Simulation summary

According to DFT-PBEsol, substitutional zinc on the germanium site (Zn_Ge) in TiVSiGe (space group #6) (at a (010) biaxial strain of -0.8% (ordered structure's axes), site fraction 1/6) has a density of states within about 0.4 eV of the Fermi energy of 0.690 states/eV per atom.

At the DFT-PBE level, Hf3CN2 (space group P6322) shows a density of states within about 0.4 eV of the Fermi energy of 0.270 states/eV per atom.

According to DFT-PBEsol, ordered NbAs₀.₂₅P₀.₇₅ (space group #25) (-2% biaxial strain in the (001) plane, {001} in the parent tetragonal cell) has a density of states within about 0.4 eV of the Fermi energy of 0.283 states/eV per atom.

According to DFT (r2SCAN), PdAuSn₈ (space group #5) has a density of states within about 0.4 eV of the Fermi energy of 0.393 states/eV per atom.

At the optB88-vdW level, substitutional germanium on the phosphorus site (Ge_P) in Al₂NP (space group #166) (1 out of 7) shows a density of states within about 0.4 eV of the Fermi energy of 0.194 states/eV per atom.

According to DFT-PBEsol, a neutral molybdenum-on-tantalum antisite defect (Mo_Ta) (next to 2 Mo and 6 Ta) in TaMo (space group #166) (supercell of 32 atoms) has a density of states within about 0.4 eV of the Fermi energy of 0.691 states/eV per atom.

According to r²SCAN+rVV10+SOC, Zr₅CuSn₃ (space group #193) has a density of states within about 0.4 eV of the Fermi energy of 0.716 states/eV per atom.

According to revPBE, substitutional cadmium on the germanium site (Cd_Ge) in Ni₂Ge (space group #194) (Cd doping level: 16.7%) has a density of states within about 0.4 eV of the Fermi energy of 0.622 states/eV per atom.

According to PBE+D3(BJ), substitutional bromine on the selenium site (Br_Se) (site 1 of 4) in TaNbS₂Se₂ (space group #156) (Br doping level: 25%) (remark: doubtful) has a density of states within about 0.4 eV of the Fermi energy of 0.554 states/eV per atom.

According to DFT-PBE, ordered Sn₀.₅Ge₀.₂₅Si₀.₂₅ (space group #25) (+0.5% biaxial strain in the (001) plane, {001} in the parent tetragonal cell) has a density of states within about 0.4 eV of the Fermi energy of 0.129 states/eV per atom.

At the DFT-PBE level, the neutral tantalum vacancy (V_Ta) (next to 2 Ge, 3 Si and 6 Ta) in ordered Ta₅Ge₁.₅Si₁.₅ (space group #42) (supercell of 32 atoms) shows a density of states within about 0.4 eV of the Fermi energy of 0.370 states/eV per atom.

According to DFT-PBE, ordered Ge₀.₄Sn₀.₆ (space group #12) has a density of states within about 0.4 eV of the Fermi energy of 0.099 states/eV per atom.

At the DFT-PBEsol level, neutral interstitial hydrogen (Hᵢ) in rock salt HfC (supercell of 32 atoms) shows a density of states within about 0.4 eV of the Fermi energy of 0.146 states/eV per atom.

At the DFT-PBE level, Sn₃In (space group #221) (remark: doubtful) shows a density of states within about 0.4 eV of the Fermi energy of 0.558 states/eV per atom.

According to DFT (r2SCAN), substitutional gallium on the platinum site (Ga_Pt) (next to 6 Cu and 6 Pt) in IrPt₂Cu₃ (space group #156) (Ga doping level: 25%) has a density of states within about 0.4 eV of the Fermi energy of 0.651 states/eV per atom, a spin polarisation near the Fermi level of -9.20 % and a maximum spin magnetic moment on a single atom of 0.728 μ_B.

According to RPBE, D022 TiAl₃ has a density of states within about 0.4 eV of the Fermi energy of 0.442 states/eV per atom.